Simulation summary

| Compound | Symmetry | System | Theory | one-shot GW gap E_g to which the spectrum is adjusted [eV] | observed |
|---|---|---|---|---|---|
| rutile germanium(IV) oxide | No. 136 | gap: G0W0, wavelength: 589, thickness: 500 | G0W0 from r2SCAN | 4.50 | band gap = 4.68 eV (rutile) |